DFT results

[PBE0] Li2CaPbCl6 (lithium calcium lead chloride) in R3, +3% uniaxial strain along [0001], other dimensions held: calculated band gap = 6.1 eV
[PET-OMat-S (machine-learned potential)] Sc-Cu-Al compound ScCu2Al3 in P6/mmm (remark: without LO-TO splitting): highest zone-center phonon frequency = 487 cm-1